{"compound": "Pt3AuZn6", "space_group": "P21/m", "method": "DFT-r2SCAN", "DOS(E_F) [per eV per atom]": 0.27}
{"compound": "LaYIrGa", "space_group": "Amm2", "method": "DFT-r2SCAN", "plasma energy [eV]": 3.62, "v_F,rms [×10⁵ m/s]": 4.06, "product of resistivity and mean free path [×10⁻¹⁶ Ω m²]": 16.9, "minimum plasma frequency [eV]": 2.47, "largest principal plasma frequency [eV]": 4.52, "ρλ product along the best axis [×10⁻¹⁶ Ω m²]": 11.5}
{"compound": "Zn3Ga3Al", "space_group": "P63/m", "method": "DFT-r2SCAN", "real part of the dielectric function at 633 nm": -58, "imaginary part of the dielectric constant at a wavelength of 633 nm": 12}
{"compound": "HgPu(SO4)2", "space_group": "C2/m", "method": "DFT-HSE06", "calculated E_g (one spin channel) [eV]": 4.21}
{"compound": "ordered ScGa4.5Al0.5", "space_group": "P4/mmm", "method": "DFT-r2SCAN", "L* (CIELAB colour)": 91, "CIELAB a*": -1, "yellowness (b*)": 1, "C*": 1}
{"compound": "Mg2PdAu2", "space_group": "C2/m", "method": "DFT-r2SCAN", "remark": "elastically unstable", "C44 [GPa]": 30.9, "C55 [GPa]": 35.8, "C66 [GPa]": 34.7, "C15 [GPa]": 31.1, "C25 [GPa]": -36.6, "C35 [GPa]": 1.1}
{"compound": "Zn2MnS3", "space_group": "Cc", "method": "DFT-r2SCAN", "splitting between the top valence band and the next same-spin band [eV]": 0.01}
{"compound": "Ca2Pd4BiSb3", "space_group": "P-4m2", "method": "DFT-r2SCAN", "Ca-3d N(E_F) per eV per Ca atom": 0.25, "Pd-4d N(E_F) per eV per Pd atom": 0.25, "Bi-6s N(E_F) per eV per Bi atom": 0.032, "Bi-6p N(E_F) per eV per Bi atom": 0.31, "Sb-5s N(E_F) per eV per Sb atom": 0.045, "Sb-5p N(E_F) per eV per Sb atom": 0.45}
{"compound": "Cs2N2F", "space_group": "C2/m", "method": "r2SCAN+rVV10", "C46 [GPa]": 7.7}
{"compound": "HoNi4Cd", "space_group": "F-43m", "method": "DFT-r2SCAN", "remark": "metallic, and in good metals electrons carry most of the heat", "bulk modulus divided by modulus of rigidity": 2.13, "speed of longitudinal sound waves [km s⁻¹]": 4.88, "v_t [km s⁻¹]": 2.62, "average sound speed v_avg [km s⁻¹]": 2.93, "Debye temperature (Θ_D) [K]": 362, "minimum lattice contribution to the thermal conductivity [W/(m K)]": 0.97}
{"compound": "Ba3Mg2Au4In2", "space_group": "P-3m1", "method": "DFT-r2SCAN", "ħω_p (intraband, unscreened) [eV]": 3.57, "smallest eigenvalue of the unscreened plasma frequency tensor [eV]": 2.82, "lowest volume plasmon energy E_p [eV]": 7.90, "plasmonic quality factor −ε_1/ε_2 at 633 nm": 0.55, "solar absorptance α_s (opaque) [%]": 36, "visible light transmission (VLT) through a 10 nm film [%]": 35}
{"compound": "La2PtZn3Ge4", "space_group": "P-4m2", "method": "DFT-r2SCAN", "heat of formation [eV atom⁻¹]": -0.6}
{"compound": "double perovskite Sr2NdSbO6", "method": "GW (G₀W₀@r2SCAN)", "remark": "4f levels left out", "calculated smallest direct band-gap energy E_g,dir [eV]": 6.35, "QP renormalization factor Z_VBM": 0.77, "quasiparticle weight at the conduction band minimum": 0.84, "calculated band gap including spin-orbit coupling [eV]": 6.19, "calculated minimum direct band gap with spin-orbit coupling [eV]": 6.35}
{"compound": "CaCo2SiC", "space_group": "Cmcm", "method": "DFT-r2SCAN", "mean net atomic charge of Ca from Bader analysis [e]": 1.39, "mean net atomic charge of Co from Bader analysis [e]": -0.16, "mean net atomic charge of Si from Bader analysis [e]": -0.07, "mean net atomic charge of C from Bader analysis [e]": -1.01}
{"compound": "K4MgU3O12", "space_group": "Im-3m", "method": "r2SCAN+SOC", "spin-orbit-induced spin splitting in the valence band [meV]": 0.00, "valence-band spin-splitting coefficient α [eV Å]": 0.00, "CB spin splitting [meV]": 0.00, "conduction-band spin-splitting coefficient α [eV Å]": 0.00}
{"compound": "ErRu2Ge2", "space_group": "I4/mmm", "method": "DFT-r2SCAN", "DOS(E_F) [per eV per atom]": 0.43}